Simulation summary

Q: What does AMSET (on r²SCAN's bands) give for CuAlTe2 (I-42d)?
A: The electron mobility (μ_e) in the PD is 268.9 cm2/V·s and the μ_p in the photodiode is 195.6 cm2/V·s.